First-principles data

- Au1 In6 Pd5 (#10), neutral palladium vacancy (VPd) (site 2 of 3), 24-site supercell: r2SCAN+SOC density of states within about 0.4 eV of the Fermi level 0.322 states/eV per atom
- Ca1 Si2 Sr1 Zn2 (#164), neutral silicon vacancy (VSi), 24-site supercell: TASK density of states within about 0.4 eV of the Fermi level 0.315 states/eV per atom
- C8 Mo1 Nb2 Ta5 (#12), neutral boron interstitial (B_i), 32-site supercell: mBEEF density of states within about 0.4 eV of the Fermi level 0.288 states/eV per atom
- Pt8 Sn1 (#139): PBEsol density of states within about 0.4 eV of the Fermi level 0.931 states/eV per atom
- Cu4O3 (I41/amd), As substituting for O (site 2 of 2), 8.33% As: r2SCAN density of states within about 0.4 eV of the Fermi level 0.188 states/eV per atom, spin polarisation near the Fermi level -49.65 %, net spin moment of the cell 4.999 μB, largest spin moment on one atom 0.572 μB
- Cu3 La4 O4 S4 (#42), neutral oxygen vacancy (VO) (site 1 of 2), 30-site supercell: r2SCAN density of states within about 0.4 eV of the Fermi level 0.008 states/eV per atom
- Cu1 In2 Ni1 Pd1 (#156): HSE06 density of states within about 0.4 eV of the Fermi level 0.346 states/eV per atom
- L12 Pt3Sn (#221), molybdenum substitutional on tin (MoSn), sublattice concentration 1/8: PBEsol density of states within about 0.4 eV of the Fermi level 0.525 states/eV per atom, spin polarisation near the Fermi level 5.80 %, net spin moment of the cell 0.625 μB, largest spin moment on one atom 0.379 μB
- La2 O3 Y1 (#164), neutral antisite yttrium on the lanthanum sublattice (YLa), 24-site supercell: PBEsol density of states within about 0.4 eV of the Fermi level 0.416 states/eV per atom
- Mo3Pd2N (P4132), O substituting for N, 1 in 4: HSE06 density of states within about 0.4 eV of the Fermi level 0.357 states/eV per atom
- Fe1 Ir9 Rh2 (#123): r2SCAN density of states within about 0.4 eV of the Fermi level 0.995 states/eV per atom, spin polarisation near the Fermi level 9.15 %, largest spin moment on one atom 3.261 μB
- NbVW2O10 (C2): r2SCAN density of states within about 0.4 eV of the Fermi level 0.148 states/eV per atom, spin polarisation near the Fermi level 96.38 %
- C6 Nb2 Ta3 Ti1 (#2), silicon substitutional on carbon (SiC) (next to 2 Nb, 3 Ta and 1 Ti), sublattice concentration 1/12: PBEsol density of states within about 0.4 eV of the Fermi level 0.337 states/eV per atom
- Cr3C2 (Cmcm): LDA density of states within about 0.4 eV of the Fermi level 0.776 states/eV per atom
- In2 Mg3 Pd4 (#164): r2SCAN density of states within about 0.4 eV of the Fermi level 0.355 states/eV per atom
- Hf1 Si4 Ti1 W2 (#6), aluminum substitutional on silicon (AlSi) (site 1 of 4), sublattice concentration 1/16: BEEF-vdW density of states within about 0.4 eV of the Fermi level 0.512 states/eV per atom